First-principles data

reaction MoH2Cp2* → MoHCp2* + H* on Mo(110) precovered with 11.4 O per nm², 1.75 nm² surface supercell by harmonic transition-state theory on rev-vdW-DF2 (remark: this method missed its lab check on clean surfaces' barriers; an adsorbate's ring lies on the surface, and has nearly left its metal; the layer has a lower arrangement that the search missed; the barrier may be far too high, as the path may not begin at the reactant's lowest pose; the layer rearranges into a higher form than its reference, and a lower one may exist; only an estimate, as no saddle converged; may be too fast, as any rise to the separated fragments isn't counted) => base-10 logarithm of the forward reaction rate constant in s⁻¹ at 200 °C 5.4, base-10 logarithm of the forward reaction rate constant in s⁻¹ at 300 °C 6.8, base-10 logarithm of the forward reaction rate constant in s⁻¹ at 400 °C 7.8
reaction Pt(CH3)2(cod)* + H* → Pt(CH3)(cod)* + CH4* on Pt(111), cod: 1,5-cyclooctadiene by harmonic transition-state theory on optB88-vdW//rev-vdW-DF2 (remark: the same calculation in rev-vdW-DF2 missed its lab check on barriers) => 200 °C forward rate constant per site at unit coverages, log10(k/s⁻¹) 4.4, 300 °C forward rate constant per site at unit coverages, log10(k/s⁻¹) 5.9, 400 °C forward rate constant per site at unit coverages, log10(k/s⁻¹) 7.0, log10 kb (s⁻¹ per site, unit coverages) at 300 °C -1.1
the reaction RuCl4* + Al* → RuCl3* + AlCl* on Ru(0001) precovered with 13.8 Al per nm², 1.02 nm² cell by harmonic transition-state theory on r2SCAN+rVV10//rev-vdW-DF2 (remark: the same calculation in rev-vdW-DF2 missed its lab check on clean surfaces' barriers; the surface itself rearranges; the barrier may be too low, as DFT didn't follow the whole path; may be too fast, as any rise to the separated fragments isn't counted) => 200 °C forward rate constant per site at unit coverages, log10(k/s⁻¹) 2.7, 300 °C forward rate constant per site at unit coverages, log10(k/s⁻¹) 4.7, 400 °C forward rate constant per site at unit coverages, log10(k/s⁻¹) 6.0
reaction Cu(acac)2* → Cu(CH3C(O)CHC(CH2)O)(acac)* + H* on Al/Cu-terminated θ-CuAl2(101), acac: acetylacetonate by harmonic transition-state theory on rev-vdW-DF2 (remark: this method missed its lab check on barriers; it probably has a faster way to split) => base-10 logarithm of the forward reaction rate constant in s⁻¹ at 200 °C 5.1, base-10 logarithm of the forward reaction rate constant in s⁻¹ at 300 °C 6.2, base-10 logarithm of the forward reaction rate constant in s⁻¹ at 400 °C 7.0, log10 kb (s⁻¹ per site, unit coverages) at 300 °C 8.6, log10 of the reactive sticking coefficient at 300 °C 0.0
the reaction CH3CH2OH* → CH3CHOH* + H* on Ir(111) precovered with 7.8 Cl per nm², 1.03 nm² cell by harmonic transition-state theory on rev-vdW-DF2 (remark: this method missed its lab check on clean surfaces' barriers; the layer rearranges into a higher form than its reference, and a lower one may exist; the search may have missed a lower arrangement of the layer; the barrier may be too low, as DFT didn't follow the whole path) => base-10 logarithm of the forward reaction rate constant in s⁻¹ at 200 °C 3.5, base-10 logarithm of the forward reaction rate constant in s⁻¹ at 300 °C 5.1, base-10 logarithm of the forward reaction rate constant in s⁻¹ at 400 °C 6.2
surface step Zr(CH3CH(CH2)CH3)Br3* → ZrBr3* + CH3CH(CH2)CH3* on ZrAl3(110) (D023 structure, Al-terminated) by harmonic transition-state theory on optB88-vdW//rev-vdW-DF2 (remark: the same calculation in rev-vdW-DF2 missed its lab check on barriers) => base-10 logarithm of the forward reaction rate constant in s⁻¹ at 200 °C 8.5, base-10 logarithm of the forward reaction rate constant in s⁻¹ at 300 °C 9.4, base-10 logarithm of the forward reaction rate constant in s⁻¹ at 400 °C 10.0, log10 kb (s⁻¹ per site, unit coverages) at 300 °C 10.8
RhO(CH2CHCHCH2)(ads) → Rh(CH2CHCHCH2)(ads) + O(ads) on the Rh(100) surface by harmonic transition-state theory on optB88-vdW//rev-vdW-DF2 (remark: the same calculation in rev-vdW-DF2 missed its lab check on barriers) => base-10 logarithm of the forward reaction rate constant in s⁻¹ at 200 °C 11.1, base-10 logarithm of the forward reaction rate constant in s⁻¹ at 300 °C 11.5, base-10 logarithm of the forward reaction rate constant in s⁻¹ at 400 °C 11.8, log10 kb (s⁻¹ per site, unit coverages) at 300 °C 10.4
splitting of H2* into 2 H* on NiAl(110) terminated by both Al and Ni, with I precoverage of 7.5 per nm², 0.94 nm² surface supercell by harmonic transition-state theory on RPBE//rev-vdW-DF2 (remark: getting through the layer probably has a higher barrier) => base-10 logarithm of the forward reaction rate constant in s⁻¹ at 200 °C 2.3, base-10 logarithm of the forward reaction rate constant in s⁻¹ at 300 °C 3.7, base-10 logarithm of the forward reaction rate constant in s⁻¹ at 400 °C 4.6, log10 kb (s⁻¹ per site, unit coverages) at 300 °C 10.4, base-10 logarithm of the reaction probability per incident gas molecule at 300 °C, if not blocked by the layer -8.8
elementary step SiBrI* + * → SiBr* + I* on C54-TiSi2(111) with Si termination by harmonic transition-state theory on r2SCAN+rVV10//rev-vdW-DF2 (remark: the same calculation in rev-vdW-DF2 missed its lab check on barriers; no saddle, as the path falls straight to the products) => base-10 logarithm of the forward reaction rate constant in s⁻¹ at 200 °C 9.8, base-10 logarithm of the forward reaction rate constant in s⁻¹ at 300 °C 10.3, base-10 logarithm of the forward reaction rate constant in s⁻¹ at 400 °C 10.6, log10 kb (s⁻¹ per site, unit coverages) at 300 °C 9.3
reaction SiH3N(CH3)2* → N(CH3)2* + SiH3* on Si-terminated tetragonal MoSi2(112) precovered with 4.0 N(CH3)2 per nm², 1.24 nm² surface supercell by harmonic transition-state theory on r2SCAN+rVV10//rev-vdW-DF2 (remark: the same calculation in rev-vdW-DF2 missed its lab check on clean surfaces' barriers; the surface itself rearranges; DFT didn't follow the whole path; may be too fast, as any rise to the separated fragments isn't counted) => base-10 logarithm of the forward reaction rate constant in s⁻¹ at 200 °C -6.2, base-10 logarithm of the forward reaction rate constant in s⁻¹ at 300 °C -3.4, base-10 logarithm of the forward reaction rate constant in s⁻¹ at 400 °C -1.4, base-10 logarithm of the reaction probability per incident gas molecule at 300 °C, if not blocked by the layer -16.6
dissociation of adsorbed Al(CH3CH(CH2)CH3)2(Cp) into Al(CH3CH(CH2)CH3)2 and Cp, both adsorbed, on Al-terminated RuAl(100) by harmonic transition-state theory on rev-vdW-DF2 (remark: this method missed its lab check on barriers; an adsorbate's ring lies on the surface, and has nearly left its metal; no saddle, and the path may rise further) => base-10 logarithm of the forward reaction rate constant in s⁻¹ at 200 °C 11.3, base-10 logarithm of the forward reaction rate constant in s⁻¹ at 300 °C 11.5, base-10 logarithm of the forward reaction rate constant in s⁻¹ at 400 °C 11.6
reaction SiH3CH3* → CH3* + SiH3* on Ni/Si-terminated NiSi(111) precovered with 1.9 Me-amd per nm², 1.54 nm² cell, Me-amd: N,N'-dimethylacetamidinate by harmonic transition-state theory on rev-vdW-DF2 (remark: this method missed its lab check on clean surfaces' barriers; the barrier may be too high, as the path starts above the reactants' lowest state; the layer rearranges into a higher form than its reference, and a lower one may exist; the search may have missed a lower arrangement of the layer; only an estimate, as no saddle converged) => base-10 logarithm of the forward reaction rate constant in s⁻¹ at 200 °C -6.6, base-10 logarithm of the forward reaction rate constant in s⁻¹ at 300 °C -3.5, base-10 logarithm of the forward reaction rate constant in s⁻¹ at 400 °C -1.3, base-10 logarithm of the reaction probability per incident gas molecule at 300 °C, if not blocked by the layer -15.5
reaction Pt(CH3)3(Cp)* → Pt(CH3)3* + (Cp)* on Si-terminated PtSi(011) (axes b < a < c) precovered with 15.8 Si per nm², 1.58 nm² surface supercell by harmonic transition-state theory on rev-vdW-DF2 (remark: this method missed its lab check on clean surfaces' barriers; the search may have missed a lower arrangement of the layer; DFT didn't follow the whole path; may be too fast, as any rise to the separated fragments isn't counted) => base-10 logarithm of the forward reaction rate constant in s⁻¹ at 200 °C 7.8, base-10 logarithm of the forward reaction rate constant in s⁻¹ at 300 °C 8.5, base-10 logarithm of the forward reaction rate constant in s⁻¹ at 400 °C 9.0, log10 of the reactive sticking coefficient at 300 °C -4.3